Calculated properties

According to PBE, scandium silicide (Sc₃Si₂) [P4/mbm] has a surface energy γ of the lowest-energy face in its most stable termination of 1.33 J/m².